First-principles data

When Sr2Pt3Ge5 (Ibam) is calculated with DFT (r2SCAN), the interband ε_2 at 3 eV is 10 and the interband ε_2 at 5 eV is 8.4.